DFT results

* silicon (Fd3̄m, no. 227), palladium on the silicon site at the undissociated 60° dislocation, Burgers vector 1/2⟨110⟩, line along ⟨110⟩, glide plane (111), core structure: glide set, with a 5/7 ring and its core atoms paired along the line, one defect per 15.4 Å of line: r2SCAN shortest interatomic distance to Pd at the core in charge state 0 2.33 Å, Löwdin Q(Pd), core site, charge state 0 0.36 e, distance of the lowest-energy site from the dislocation core centre, charge state 0 2.6 Å, excess Voronoi volume, in the undecorated dislocation core, of the lowest-energy site for defect charge 0 -0.3 %